TiGeO4 (space group I-4m2, tetragonal) / HSE06 / theoretical smallest direct gap 4.265 eV
MgCd3Zn2S6 (space group P3m1, trigonal) / PBEsol / reciprocal of the direction-averaged inverse hole effective mass 0.474 m_0 / shear modulus (VRH average) 20.46 GPa / polycrystalline Young's modulus (Hill) 55.50 GPa / second-order elastic constant C11 90.14 GPa / second-order elastic constant C12 50.50 GPa
NbIr5 (space group Cmmm) / HSE06 / lowest Γ-point phonon frequency excluding acoustic modes (imaginary reported as negative) 115.7 1/cm
Ba4Si2SeS7 (space group P1, triclinic) / rev-vdW-DF2 (remark: doubtful) / reciprocal of the direction-averaged inverse hole effective mass 0.782 m_0
BiGaAlAs3 (space group C2221) / MACE-MPA-0 (machine-learned potential) / formation enthalpy -0.1 eV per atom
CdPbSb2 (space group I-42d) / r²SCAN / theoretical band gap 0.0 eV
CrGe2 (space group P6222) / LDA / atomic volume 13 A^3/atom
V4SiSnC2 (space group P-6m2) / r2SCAN+SOC / formation enthalpy -0.5 eV per atom
Mg2Zn2S3Te (space group Cmmm, orthorhombic) / PET-OMat-S (machine-learned potential) / formation enthalpy -0.8 eV per atom
Sc2InYN4 (space group R-3m, rhombohedral) / MS1 / formation enthalpy -1.3 eV per atom
AgPdAl2 (space group Fm-3m, cubic) / SevenNet-l3i5 (machine-learned potential) / formation enthalpy -0.4 eV per atom
LaTi2Ir3 (space group P4/mmm, tetragonal) / vdW-DF3-opt2 (remark: doubtful) / N(E) within ~0.2 eV of E_F 0.442 states/eV per atom